WN (P63mc), (10-10) surface, 10.0 Å film / DFT-PBE / surface energy per unit area: 1.1 J/m2
wurtzite CdS (P63mc), (11-20) surface, 6.3 Å film / SevenNet-l3i5+D3(BJ) (machine-learned potential) / surface energy per unit area: 0.5 J/m2
chalcopyrite LiGaTe$_2$ / DFT (r2SCAN) / calculated band-gap energy: 2.1 eV [expt.: band gap 2.31 eV (chalcopyrite)]
MgGdGa (P-62m), (10-10) surface, 6.3 Å film / DFT (r2SCAN) (remark: doubtful: it includes the strain energy of another functional's geometry) / surface energy per unit area: 1.3 J/m2
GeBi$_2$Se$_2$Te$_2$ (R3m, no. 160), freestanding sheet, 1-layer slab / rev-vdW-DF2 / ΔH$_f$: -0.2 eV per atom
MoSe$_2$, freestanding sheet, -1% in-plane biaxial strain / HSE06@PBE / calculated largest gap near E$_F$: 2.061 eV / calculated HOMO-LUMO gap: 2.061 eV
SnSi$_7$ (P$\bar{4}$3m, no. 215) / revTPSS / calculated HOMO-LUMO gap: 0.177 eV
TiAl (P$\bar{6}$m2, no. 187), (11$\bar{2}$0) slab, 7.1 Å thick film / DFT-PBEsol / surface energy per unit area: 1.7 J/m2
Ta3SnS6 (P63/mcm), neutral Ta-on-Sn antisite, 40-atom cell / DFT-PBE / density of electronic states g(E) within roughly 0.4 eV on either side of the Fermi level: 0.291 states/eV per atom
PdZnAl (F$\bar{4}$3m, no. 216), (110) slab, 10.4 Å thick film / DFT-PBE / density of electronic states g(E) within roughly 0.2 eV on either side of the Fermi level: 0.424 states/eV per atom
VNbC$_2$ (P$\bar{6}$m2, no. 187), (11$\bar{2}$0) slab, 7.6 Å thick film / DFT (r2SCAN) / work function Φ: 3.8 eV
WMo (Cmme, no. 67), (110) slab, 9.0 Å thick film / DFT-PBEsol / work function Φ: 4.2 eV